DFT results

compound	symmetry	functional	result
Ba4Zn4SiGePb2	No. 44	PBEsol	average DOS within approximately ±0.4 eV of the Fermi level 0.421 states/eV per atom; arithmetic mean of the Voigt and Reuss shear moduli 25.55 GPa; isotropic Young's modulus in the Voigt–Reuss–Hill (VRH) scheme 63.44 GPa; highest Gamma-point phonon wavenumber of the calculated cell 233.6 cm-1; ΔE_mix vs. P-6m2 Ba2Zn2SiPb and P-6m2 Ba2Zn2GePb -0.192 meV atom⁻¹; ν_H 0.241
SnGe3S8	No. 1	PBEsol	volume per atom 24.2 Å³/atom